First-principles data

We ran r2SCAN+U on cesium barium nickel fluoride (Cs3BaNi2F9) (P-3m1) and found that its valence-band separation Ev1 − Ev2 within the VBM spin channel is 0.00 eV.

When Fr4CuSi2O7 (P-1) is calculated with r²SCAN, the valence-band separation Ev1 − Ev2 within the VBM spin channel is 0.76 eV.